| Compound | Symmetry | Case | Method | Result | experimental value |
|---|---|---|---|---|---|
| RuNiAl2 | Fm-3m, cubic | - | DFT (PBEsol) | lattice constant a 5.841 Å; density 7.122 g/cm³; mean distance to the nearest neighbour 2.529 Å | - |
| BaZnOS | P3m1, trigonal | - | HSE06 hybrid DFT | lattice constant a 4.026 Å; lattice constant c 6.140 Å; density 4.832 g/cm³; mean distance to the nearest neighbour 2.194 Å; mean distance from Ba to its 3 nearest neighbours 2.510 Å | - |
| NaGdSe2 | R-3m, rhombohedral | - | DFT (PBEsol) | lattice constant a 4.132 Å; lattice constant c 20.62 Å; density 5.527 g/cm³; mean distance to the nearest neighbour 2.905 Å | a = 4.166, c = 20.82 Å (α-NaFeO2 type, hexagonal axes) |
| LaRhH6 | R-3m, rhombohedral | - | r2SCAN meta-GGA | lattice constant a 4.653 Å; lattice constant c 11.83 Å; density 5.568 g/cm³; mean distance to the nearest neighbour 1.755 Å | - |
| chalcopyrite BeGeN2 | - | - | HSE06 hybrid DFT | lattice constant a 4.166 Å; lattice constant c 8.417 Å; density 4.985 g/cm³; mean distance to the nearest neighbour 1.790 Å | - |
| Mg3BN3 | P4/mmm | - | r2SCAN meta-GGA | lattice constant a 3.085 Å; lattice constant c 7.841 Å; density 2.798 g/cm³; mean distance to the nearest neighbour 1.751 Å | Mg3BN3 (hexagonal, Mg3BN3(I), low-pressure phase, P63/mmc): density = 2.39 g/cm³ |
| Ag4Cl3Br | I-42m | -0.75% uniaxial strain along [001] | r2SCAN meta-GGA | lattice constant a 6.072 Å; lattice constant c 12.01 Å; density 4.632 g/cm³; mean distance to the nearest neighbour 2.607 Å; shortest distance from Ag to its first shell of neighbours 2.592 Å; longest distance from Ag to its first shell of neighbours 2.701 Å | - |
| Co2Fe | C2/c, monoclinic | -1.2% uniaxial strain along [010] | DFT (PBEsol) | lattice constant a 7.378 Å; lattice constant b 4.256 Å; lattice constant c 4.770 Å; density 9.022 g/cm³; mean distance to the nearest neighbour 2.440 Å; shortest distance from Co to its first shell of neighbours 2.440 Å | - |
| K2Pb2O3 | I213, cubic | - | r2SCAN meta-GGA | lattice constant a 8.448 Å; density 5.955 g/cm³; mean distance to the nearest neighbour 2.367 Å; mean distance from K to its 6 nearest neighbours 2.876 Å | a = 8.42 Å (cubic, X-ray diffraction), density = 5.98 g/cm³ (cubic) |
| Rb2CuAgZn2Se4 | C2/m, monoclinic | - | r2SCAN meta-GGA | lattice constant a 13.96 Å; lattice constant b 6.053 Å; lattice constant c 6.372 Å; density 4.870 g/cm³; mean distance to the nearest neighbour 2.635 Å; β of the conventional cell 91.48 ° | - |
| hexagonal CdS | - | -1% uniaxial strain along [0001] | r2SCAN meta-GGA | lattice constant a 4.178 Å; lattice constant c 6.698 Å; density 4.739 g/cm³; mean distance to the nearest neighbour 2.542 Å; shortest distance from S to its first shell of neighbours 2.542 Å; longest distance from S to its first shell of neighbours 2.546 Å | unstrained CdS (greenockite, P63mc): density = 4.9 g/cm³ (298 K, specific gravity); unstrained CdS (wurtzite, P63mc): a = 4.13, c = 6.69 Å |
| PbSn5Se6 | C2/m, monoclinic | - | r2SCAN meta-GGA | lattice constant a 7.402 Å; lattice constant b 12.81 Å; lattice constant c 7.401 Å; density 6.397 g/cm³; mean distance to the nearest neighbour 2.991 Å; β of the conventional cell 109.5 ° | - |